Simulation summary

Crystal & Space group & System & Method & Remark & Isotropic ¹⁷⁷Hf hyperfine coupling a [MHz] & Axial ¹⁷⁷Hf hyperfine coupling b (A∥ = a + 2b) [MHz] \\
\hline
HfO₂ & Pca2₁ & nearest-neighbor C_O–V_O pair, charge +1, spin 1/2, on the O site with 4 Hf at a mean 2.18 Å and the O site with 4 Hf at a mean 2.18 Å, about C1 symmetry, nucleus: Hf with 5 O at 2.04 to 2.20 Å and 1 C at 2.18 Å, 2.18 Å from the atom with the most spin & r2SCAN on HSE06 geometries & this charge is never the stable one; the electron may be partly the host's own; the isotropic part lacks core polarization & -29.5 & 1.02 \\
ordered Hf₀.₅Zr₀.₅O₂ & Pc & point defect Ta_Hf, polar orthorhombic phase, Hf and Zr in alternate (001) planes, charge 0, spin 1/2, about C1 symmetry, nucleus: Hf with 7 O at 2.03 to 2.27 Å, 3.77 Å from the atom with the most spin & DD-PBE0 on HSE06 geometries & hardly checked against measurements for such a metal; the isotropic part lacks core polarization & 2.18 & 0.36 \\